First-principles data

- a free-standing (001) film of 6 cation layers cut from tetragonal (P42/nmc) ZrO2, indexed on a 3.6 × 3.6 × 5.2 Å cell, with 2 × (O replaced by 2 F) on each face per 26 Å² cell: HSE06 on r2SCAN+rVV10 geometries (remark: not checked against measurements; it may have no barrier to the lower form; only metastable; the k-mesh can miss a band edge) ionisation potential referenced to the higher of the two faces' vacuum levels 9.20 eV, ionisation energy I measured to the lower of the slab's two vacuum levels 9.17 eV, electron affinity of the surface with the higher vacuum level 3.58 eV, E_vac − E_CBM on the side where the vacuum level is lower 3.55 eV, calculated energy gap (counting any surface states) 5.6 eV